[DD-PBE0 on HSE06 geometries] wurtzite aluminium nitride, defect pair of lithium incorporated on the aluminum sublattice and hafnium incorporated on the aluminum sublattice, charge +1, spin 1, about Cs symmetry, nucleus: Al with 4 N at 1.87 to 1.91 Å, 1.91 Å from the atom with the most spin, mean of 2 alike (remark: the isotropic part lacks core polarization): ²⁷Al Fermi contact coupling A_iso = -12.1 MHz, axial part b of the aluminum-27 hyperfine interaction (A∥ = A_iso + 2b) = 0.77 MHz
[PBEsol on HSE06 geometries] alpha-Al2O3 (R-3c), N on O's site next to interstitial Cu, charge -1, spin 1/2, about C1 symmetry, nucleus: Al with 5 O at 1.79 to 2.08 Å and 1 Cu at 2.12 Å, with the most spin (remark: this charge is never the stable one; the isotropic part lacks core polarization): ²⁷Al Fermi contact coupling A_iso = 833 MHz, axial part b of the aluminum-27 hyperfine interaction (A∥ = A_iso + 2b) = 20.8 MHz